Computed values

When O<sub>3</sub> on the bare, symmetric-dimer (2×1)-reconstructed diamond(100) surface (coverage 0.99 per nm², intact) is calculated with r2SCAN+rVV10 (remark: a lower magnetic state wasn't used), the energy cost of deforming the surface to its adsorbed geometry is 0.97 eV, the adsorbate strain energy (distortion/interaction analysis) is 1.68 eV, the adsorbate-surface interaction energy E<sub>int</sub> at the adsorbed geometry is -7.72 eV, the nonlocal correlation contribution to the adsorption energy (dispersion) is -0.24 eV, the ΔZPE of adsorption is 0.10 eV and the highest harmonic vibrational frequency of the adsorbate is 1161 cm-1.

We ran r2SCAN+rVV10 on atomic N adsorbed on bare Ge(111), with adatoms and rest atoms (2×2) (coverage 0.60 per nm²) (remark: a bond of the surface opens) and found that its energy cost of deforming the surface to its adsorbed geometry is 2.37 eV, its adsorbate-surface interaction energy E<sub>int</sub> at the adsorbed geometry is -6.01 eV, its nonlocal correlation contribution to the adsorption energy (dispersion) is -0.02 eV, its ΔZPE of adsorption is 0.09 eV and its highest harmonic vibrational frequency of the adsorbate is 983 cm-1.